Calculated properties

compound & symmetry & system & functional & remark & result \\
\hline
reaction MoO2F2(g) + (CH3)2NNH2(g) → Mo(s) + 2 HCN(g) + 2 H2O(g) + 2 HF(g) & - & - & ωB97M-V with measured sublimation enthalpies & this method missed its lab check & heat of reaction at 298 K (ΔH) 1.03 eV \\
CH3F adsorbed on hydroxylated monoclinic ZrO2(-111), with 4.5 bridging OH per nm² & - & coverage 0.75 per nm², intact & RPBE-D3//r2SCAN+rVV10 & not checked against measurements & E$_{ads}$ (negative for stable adsorption) -0.43 eV \\
Me-amd ligand loss from AlH$_2$(Me-amd)* to give AlH$_2$* and Me-amd* on the (111) surface of nickel & - & Me-amd: N,N'-dimethylacetamidinate & harmonic transition-state theory on optB88-vdW//rev-vdW-DF2 & the same calculation in rev-vdW-DF2 missed its lab check on barriers; a reactant or product has no intact minimum; further bonds break past the saddle & base-10 logarithm of the forward reaction rate constant in s⁻¹ at 200 °C 4.2; base-10 logarithm of the forward reaction rate constant in s⁻¹ at 300 °C 5.8; base-10 logarithm of the forward reaction rate constant in s⁻¹ at 400 °C 6.9; log10 of the reactive sticking probability at 300 °C 0.0 \\
aqueous cleavage of the Si-O bond of SiH2(OH)-OSiH3 (a cluster model of hydrogen silsesquioxane) by water (helped by H3PO4) & - & 3 additional explicit water molecules, 1 M etchant, associative mechanism & ωB97M-V/C-PCM//B3LYP-D4 & this method missed its lab check & Δ‡G at 25 °C (greatest increase from the reactants or any preceding local minimum) 82.2 kJ mol⁻¹; log10 of the per-bond transition state theory rate in s⁻¹ at 25 °C in 1 M etchant -1.6 \\
silicon (Si) & - & Mg at an interstitial site (Mg$_\text{i}$), spin magnetic moments of 0 and 1 μB in charge states +2 and +1, respectively & DD-r2SCAN + one-dimensional multiphonon theory with HSE06 coupling & depends on the cell's size; from an extrapolated curve; other routes probably dominate; such values missed their lab check badly, and real capture can be far faster & direct multiphonon electron capture cross-section at 300 K, charge state +2 1.2e-22 cm² \\
amorphous oxide of Ga and Zn in the atomic ratio 5:1 & - & Ga atom (bonded to 5 O; 1.96 Å from the defect) at an O vacancy (charge +2; the missing O was bonded to 2 Ga and 1 Zn; nearest metals Ga at 2.0 Å, Zn at 2.4 Å, Ga at 2.9 Å, Ga at 3.0 Å and Ga at 3.1 Å) & HSE06 on r2SCAN geometries & such values missed their lab check; a learned potential made the glass; includes a lasting rearrangement of the glass & ⁷¹Ga quadrupole coupling constant (C_Q) -14.5 MHz \\
SiO$_2$ on (001)-oriented Si & - & Si dangling bond (backed by three Si, a model of the Pb1 centre) near the interface, 0.6 Å into the Si from interface 2, total charge 0, reaction: Si-H → bare Si + H in a nearby bond & r2SCAN + harmonic transition-state theory & one path at one site in one model; only H's modes are counted; no tunnelling; the same calculation in HSE06 missed its lab check & deuterium kinetic isotope effect (k$_H$/k$_D$) on the forward rate constant at 125 °C 2.0; deuterium kinetic isotope effect (k$_H$/k$_D$) on the forward rate constant at 400 °C 1.6; deuterium kinetic isotope effect (k$_H$/k$_D$) for the backward reaction at 125 °C 1.9; deuterium kinetic isotope effect (k$_H$/k$_D$) for the backward reaction at 400 °C 1.6 \\
amorphous InGaZnO_x (In/Ga/Zn molar ratio 1/3/2) & - & Zn atom (bonded to 4 O; to 5 O without the defect; 1.72 Å from the defect) at an O vacancy (charge +2; the missing O was bonded to 1 In, 1 Ga and 1 Zn; nearest metals Zn at 1.7 Å, Ga at 2.0 Å, In at 2.3 Å, Ga at 2.6 Å and Ga at 2.8 Å) & r²SCAN & such values missed their lab check; a learned potential made the glass & ⁶⁷Zn C_Q -17.9 MHz; EFG asymmetry parameter η 0.28 \\
gaseous Sn(NHMe)4 & - & name: tetrakis(methylamido)tin & ωB97M-V without VV10//ωB97X-D3(BJ) & not checked against measurements & mean static electronic polarizability volume α′ 18.4 Å^3 \\
amorphous InGaZnO_x (In/Ga/Zn molar ratio 1/1/4) & - & O atom (bonded to 1 In and 3 Zn at 1.97 to 2.42 Å), pristine, quenched model 1 & LAK on r2SCAN geometries & such values missed their lab check; a learned potential made the glass & C_Q (e²qQ/h) of ¹⁷O -2.60 MHz \\
amorphous InGaZnO_x (In/Ga/Zn molar ratio 2/1/1) & - & O atom (bonded to 2 In and 2 Zn; 2.94 Å from the defect) at an O vacancy (charge 0; the missing O was bonded to 4 In; nearest metals In at 1.9 Å, In at 2.2 Å, In at 2.6 Å, In at 2.7 Å and Zn at 3.2 Å) & HSE06 on r2SCAN geometries & such values missed their lab check; a learned potential made the glass & C_Q (e²qQ/h) of ¹⁷O 3.20 MHz \\
W(110) (clean surface) & - & intact adsorbed N2, adsorbed at an areal density of 0.88/nm² & r2SCAN on r2SCAN+rVV10 geometries & - & work function Φ of the adsorbate/substrate system 4.92 eV \\
amorphous TiO$_2$ surface bearing 4.1 OH groups per nm² & - & reaction [C6H5N]H* + Ru(EtCp)2 → [C6H5N]Ru(EtCp)* + EtCpH (Ru(EtCp)2 = bis(ethylcyclopentadienyl)ruthenium) at a full inhibitor layer of aniline (bound by aniline + OH* → C6H6N* + H2O; 2.7 per nm²), 1.46 nm² of surface per supercell & rev-vdW-DF2//r2SCAN+rVV10 & not checked against measurements; one patch of a glass that a learned potential made & energy of the adsorbed products relative to the separated reactants 0.55 eV \\
monoclinic (P21/c) Hf0.5Zr0.5O2 with Ge on 6.25% of the cation sites and uncompensated vacancies on 1.56% of the O sites & - & stress-free, one quasi-random Hf15Zr15Ge2O63 cell & r2SCAN+rVV10 & - & density (ρ) 7.797 g/cm^3; effective polar phonon wavenumber 347 cm⁻¹ \\
H interstitial in amorphous InGaZnO$_4$ (cooling rate 3 K/ps) & - & 168-atom supercell, sample 2 & r²SCAN & a learned potential made the glass; not checked against measurements; the RPA puts such levels lower in energy & level depth E$_C$ − ε(+1/-1) with each charge at its own most stable site (charge -1 limited to the hydride form) -1.12 eV; E$_{CBM}$ − ε(+1/-1), each charge state in its own ground-state site -0.91 eV \\
beta-silicon nitride & - & Sn-for-Si substitution (Sn$_\text{Si}$), N$_{defect}$ = 1E+20 cm-3, zero defect charge & PBEsol (partly with r2SCAN force constants) + T-matrix and Boltzmann transport & the same calculation in r2SCAN missed its lab check; this method makes the pure crystal's conductivity far too high & average inverse relaxation time for phonon-defect scattering at 2 THz (mass term only) 2.2 ns⁻¹; average inverse relaxation time for phonon-defect scattering at 3 THz (mass term only) 20 ns⁻¹; average inverse relaxation time for phonon-defect scattering at 4 THz (mass term only) 85 ns⁻¹; average inverse relaxation time for phonon-defect scattering at 6 THz (mass term only) 160 ns⁻¹; average inverse relaxation time for phonon-defect scattering at 8 THz (mass term only) 80 ns⁻¹; average inverse relaxation time for phonon-defect scattering at 12 THz (mass term only) 61 ns⁻¹ \\
compacted SiO$_2$ glass & - & one HCl molecule, at one cell's limiting aperture, a ring window of 7 Si and 7 O atoms, centered 1.89 Å from the closest atom of the undeformed glass, nearest contact H–O 1.53 Å & r2SCAN+rVV10 & not checked against measurements; the glass is a bond-switching model; for the intact gas, which may also react with the glass & permeation activation energy E$_P$ (maximum along the most favorable pathway through the glass, measured from the free gas) 2.51 eV; energy barrier for diffusion along the easiest path through the glass (highest point minus lowest-energy site) 2.59 eV; ΔZPE (permeation barrier) 0.08 eV \\
free pair of neutral sodium and rhenium atoms & - & for the lowest-energy unrestricted determinant found & scalar-relativistic r2SCAN & - & expectation value of the S² operator with the atoms 1.2 Å apart 2.02; expectation value of the S² operator with the atoms 1.3 Å apart 2.02; expectation value of the S² operator with the atoms 1.4 Å apart 2.08; expectation value of the S² operator with the atoms 1.5 Å apart 2.10; expectation value of the S² operator with the atoms 1.6 Å apart 2.14; expectation value of the S² operator with the atoms 1.8 Å apart 6.13 \\
[TaO(OH)$_3$(H$_2$O)$_2$](aq) + C$_{10}$H$_{16}$N$_2$O$_8$ ⇌ [Ta(C$_{10}$H$_{12}$N$_2$O$_8$)(OH)(H$_2$O)](aq) + 4 H$_2$O & - & ligand, in any protonation state: ethylenediaminetetraacetate & ωB97M-V/SMD//B3LYP-D4 with 12 explicit outer waters & not checked against measurements, and ωB97M-V/SMD's mean absolute error on binding constants is 1.8 log units & log K value for the reaction at 25 °C 14.1; ΔG°_rxn(25 °C) -80.7 kJ mol⁻¹ \\
polar Pca2₁ ZrO$_2$ containing Al on 6.25% of cation sites together with compensating O-site vacancies on 1.56% of O sites & - & in-plane cell vectors of the polar phase's (001) plane scaled by -2% biaxial strain, own orientation of lowest energy, one special quasi-random Zr$_{30}$Al$_2$O$_{63}$ cell & r2SCAN+rVV10 & - & average effective coordination number of Al 5.0; mean bond length of aluminum atoms 1.898 Å; average effective coordination number of Zr 6.5; mean bond length of zirconium atoms 2.136 Å; average effective coordination number of O 3.2; mean bond length of oxygen atoms 2.118 Å \\
beryllium-doped wurtzite ZnO (16.7% of cation sites) & - & cell relaxed to zero stress, single Zn$_{40}$Be$_8$O$_{48}$ SQS, all units switched together via the layered hexagonal phase & HSE06 on r2SCAN+rVV10 geometries & not checked against measurements & ferroelectric switching energy barrier 177.0 meV per formula unit \\
Gd–Ce co-doped polar o-phase Hf$_{0.5}$Zr$_{0.5}$O$_2$ (Pca2_1) with Gd on 6.25% and Ce on 3.12% of cation sites, compensated by vacancies on 1.56% of O sites & - & fully relaxed, one Zr$_{15}$Hf$_{14}$Gd$_2$CeO$_{63}$ special quasirandom structure (SQS), single-domain, x_1 along the long axis and x_3 along P, with P referenced to fluorite & r²SCAN & not checked against measurements & stiffness matrix element C44 82 GPa; stiffness matrix element C55 74 GPa; stiffness matrix element C66 108 GPa \\
Al$_{0.67}$Sc$_{0.33}$N (wurtzite), Zn content 4.17% and Ti content 4.17% of cation sites & - & cell relaxed to zero stress, single Al$_{28}$Sc$_{16}$Ti$_2$Zn$_2$N$_{48}$ SQS, all units switched together via the layered hexagonal phase & GGA-PBEsol & not checked against measurements & energy of the polarization-reversed state with respect to the starting state, for a fixed dopant arrangement 6.9 meV per formula unit; spontaneous polarization P$_s$ (half the switched charge along c) 105.5 μC cm⁻² \\
AlBrCl* → AlBr* + Cl* on the Al-terminated Al$_3$Ta(110) surface & - & - & harmonic transition-state theory on RPBE//rev-vdW-DF2 & the surface itself rearranges & 300 °C reverse rate constant per site at unit coverages, log10(k/s⁻¹) 12.7 \\
monoclinic HfO2 & P21/c & interstitial N, charge -1, on the O site with 3 Hf at 2.04 to 2.14 Å, atom: Hf with 1 N at 2.09 Å and 7 O at 2.10 to 2.30 Å, 2.1 Å from the defect & PBEsol ΔSCF on r2SCAN geometries & such values missed their lab check, which had only other elements; the frozen core may make Hf's shifts 10 to 20% too large & ΔE$_B$(Hf 4f) relative to the perfect crystal -0.52 eV \\
an isolated pair of neutral Br and Tc atoms & - & lowest electronic state found, relative to the separate atoms & scalar-relativistic PBE0 & not checked against measurements & interatomic potential energy U(r) at r = 1.3 Å 46.31 eV; interatomic potential energy U(r) at r = 1.4 Å 29.26 eV; interatomic potential energy U(r) at r = 1.5 Å 18.02 eV; interatomic potential energy U(r) at r = 1.6 Å 10.23 eV; interatomic potential energy U(r) at r = 1.8 Å 1.681 eV; interatomic potential energy U(r) at r = 2 Å -1.849 eV \\
MoAl$_5$ & R$\bar{3}$c, rhombohedral & - & HSE06 & not checked against measurements & (ρ₀λ)_a, constant mean free path 22.8 ×10⁻¹⁶ Ω m²; (ρ₀λ)_c, constant mean free path 20.1 ×10⁻¹⁶ Ω m²; (ρ₀λ)_avg, average over transport directions, constant mean free path 21.8 ×10⁻¹⁶ Ω m² \\
Co at the (21$\bar{3}$1) twin boundary in hcp Ru & - & Γ = 1/0.93 atoms/nm² & r²SCAN & only its sign was checked against measurements; the host has moments that may be an artifact & change in Griffith work of interfacial separation per solute atom (Rice-Wang, negative if embrittling), solute kept at the site where cleavage finds it -0.08 eV; change in work of separation per unit area (solute left in its as-cleaved position) -0.01 J/m^2 \\
bare TiN(100) & - & N atom (bonded to 2 C and Zr, and to Ti of the surface; one of 3 alike) of intact adsorbed Zr(NMe2)4, coverage 0.86 per nm² & PBEsol ΔSCF on r2SCAN+rVV10 geometries & not checked against measurements; the hole is probably overscreened in this small cell & N 1s core-electron binding energy shift ΔCEBE relative to N with 2 C and Zr as bonded neighbours in Zr(NMe2)4 vapour, after adding the work function of the surface without the adsorbate -0.94 eV \\
gas-phase reaction MnCp(CO)2(py) → MnCp(CO)(py) + CO & - & py: pyridine & a collision-limit estimate on ωB97M-V//PBE0-D3(BJ) & not checked against measurements; unsure, as CCSD(T) disagrees; a ground state's spin is unsure & upper bound on log10(k∞/s⁻¹) at 200 °C 3.7; upper bound on log10(k∞/s⁻¹) at 300 °C 6.5; upper bound on log10(k∞/s⁻¹) at 400 °C 8.4 \\
gas-phase reaction GeCl$_2$(C$_2$H$_4$)⁻ → GeCl$_2$⁻ + C$_2$H$_4$ & - & - & ωB97M-V//ωB97X-D3(BJ) & not checked against measurements & dissociation energy D_0 0.16 eV \\
reaction Ir(EtCp)(cod)* → Ir(cod)* + (EtCp)* on Ir(111) precovered with 5.0 O per nm² & - & 1.61 nm² cell, cod: 1,5-cyclooctadiene & optB88-vdW//rev-vdW-DF2 & the same calculation in rev-vdW-DF2 missed its lab check on clean surfaces' barriers; the saddle is mainly another motion than the bond's breaking & E$_a$ from the adsorbed reactant 0.96 eV \\